Computed values

HSE predicts that CaZnSi2As4 in I-4 has a formation energy of -0.3 eV per atom.
r²SCAN gives HgZnO2 in R-3m a volume of 13 Å³ per atom.